crystal; system; theory; remark; segregation energy from an interstitial site in bulk CoSi2 (negative if bound) (most stable site) [eV]
interstitial N at the coincidence interface of Si-terminated CoSi2(111) with Ta-terminated WC-type TaN(0001); one solute atom per 0.86 nm², matched at 7:12 surface cells, rotated by 10.9°, TaN strained by -2.2% and -2.2%; r²SCAN; "not checked against measurements; an idealized interface, with no sites tried inside the TaN"; -2.54